Computed values

The H-vacancy pair (Hᵢ–v(B)) in h-boron nitride (P6₃/mmc) (at the measured lattice, charge -2, C1 symmetry) was studied in HSE06 hybrid DFT (remark: the structure may be metastable in r2SCAN), where its hydrogen–nitrogen bond distance in the defect center equals 1.052 Å and its d(H···N) from the defect H to the closest acceptor it faces equals 1.677 Å.
MgO:Be (rock salt, 4 Be_Mg in 16 f.u.) (single quasi-random structure, (001) layer under -2% equibiaxial strain, sp. gr. P1) was studied in DFT-LDA (remark: not checked against measurements), where its energy cost of straining the stress-free cell equals 12.7 meV per formula unit and its avg. in-plane stress (tensile +, compressive −) equals -6.0 GPa.
I loss from adsorbed Mo(NH)I₂ to give Mo(NH)I* and I* on β-Mo₂N(001) with Mo/N termination was studied in rev-vdW-DF2 (remark: the program warned about an electronic state), where its Mo–I distance in the transition state, breaking bond equals 3.07 Å, its imaginary frequency of the transition state (magnitude, rigid slab) equals 14 cm⁻¹, its q_ads(TS), net Bader charge equals -0.97 e and its change in forward activation energy on including zero-point energy equals -0.01 eV.
Within HSE06 hybrid DFT, a vacancy of N in wurtzite AlN (P63mc) (net spin 1 μB at charge 0 and 0 μB at charge -1) (remark: the spin is unsure; such values missed their lab check) is found to have a Franck–Condon relaxation energy in charge state 0 after a vertical transition from charge state -1 of 0.84 eV, a Huang–Rhys S of the final charge state 0 after a vertical transition at the geometry of charge state -1 of 15, a ħω_eff, charge state q = 0, along the 0/-1 configuration coordinate of 49 meV, a Franck–Condon relaxation energy in charge state -1 after a vertical transition from charge state 0 of 0.81 eV, a Huang–Rhys S of the final charge state -1 after a vertical transition at the geometry of charge state 0 of 14 and a ħω_eff, charge state q = -1, along the 0/-1 configuration coordinate of 51 meV.